Simulation summary

Formula; Theory; Result
nitrogen substituting for selenium in a free-standing 2H Janus WSSe single layer; dielectric-dependent range-separated hybrid r2SCAN; "ground-state charge for electron chemical potential at midgap -1 e; maximum stable charge state 1 e; minimum stable defect charge q_min -1 e"
O on an outer site of S in free-standing monolayer TiS3; r2SCAN+rVV10; ground-state charge for electron chemical potential at midgap 0.00 e
S on Se's site in free-standing monolayer MoSSe (Janus 2H); dielectric-dependent range-separated hybrid r2SCAN; "ground-state charge for electron chemical potential at midgap 0.00 e; lone stable charge state 0.00 e"
Cl_O defect in a free-standing SnO monolayer; rev-vdW-DF2; ground-state charge for electron chemical potential at midgap 1 e